SnAl2HfO6 in P4/mmm, No. 123 by WC -> calculated lowest direct bandgap 2.175 eV